DFT results

Q: What does r²SCAN + T-matrix and Boltzmann transport give for Si replacing B (Si_B) in zinc-blende BN (1×10²⁰ cm⁻³ of defects in the +1 charge state, neglecting phonon-carrier scattering) (remark: this method missed its lab check on dopants that give free carriers)?
A: The average inverse relaxation time for phonon-defect scattering at 3 THz (mass term only) is 0.045 ns⁻¹, the average inverse relaxation time for phonon-defect scattering at 4 THz (mass term only) is 0.15 ns⁻¹, the average inverse relaxation time for phonon-defect scattering at 6 THz (mass term only) is 0.99 ns⁻¹, the average inverse relaxation time for phonon-defect scattering at 8 THz (mass term only) is 4.5 ns⁻¹, the average inverse relaxation time for phonon-defect scattering at 12 THz (mass term only) is 71 ns⁻¹ and the average inverse relaxation time for phonon-defect scattering at 16 THz (mass term only) is 82 ns⁻¹.

Task: estimate the ωB97X-D3(BJ) result for gaseous SCl⁻ (singlet, anion of: sulfur monochloride).
Answer: d(S–Cl) 2.097 Å